chlorinated α-Al2O3(0001), with 5.1 terminal Cl and 5.1 bridging OH per nm², surface Al atom (bonded to 3 O and Cl; 2.1 Å below the surface's top heavy atom; one of 7 alike) by PBEsol ΔSCF on r2SCAN+rVV10 geometries (remark: its lab check passed, but had no case like this) → Al 2p3/2 BE shift from the substrate signal -0.04 eV